Formula	System	Theory	Remark	log10 of the net rate per site in s⁻¹ at 150 °C, ignoring competing reactions	log10 of the net rate per site in s⁻¹ at 250 °C, ignoring competing reactions	log10 of the net rate per site in s⁻¹ at 350 °C, ignoring competing reactions
bare (0001) face of ruthenium	reaction HfI4 → HfI3* + I* at a full inhibitor layer of butanal (bound by butanal → C4H7O* + ½ H2; 3.8 per nm²), less one molecule per cell,, at a gas pressure of 10 Pa, in a 1.57 nm² simulation cell	transition-state theory on optB88-vdW//r2SCAN+rVV10	not checked against measurements; from a constrained structure, not a true saddle; the inhibitors move aside, over an unknown barrier; with estimated vibrations	4.0	3.9	3.9